LiHoCdP2 in I-4m2 by DFT (r2SCAN) (remark: 4f moments left out) => magnetization M 0.00 Bohr magnetons per atom
CSn4 in No. 175 by DFT (r2SCAN) => magnetization M 0.00 Bohr magnetons per atom